Simulation summary

## Cu-site V in amorphous Cu₅₀Zr₅₀, mean over sites
PBEsol on r2SCAN geometries results
remark: not checked against measurements; a learned potential made the glass; only 1 site gave a value; sites were chosen for an easy hop of the host's atom
binding energy to a neighboring Cu vacancy (positive = attractive): -0.04 eV
energy barrier for hopping into an adjacent Cu vacancy: 0.17 eV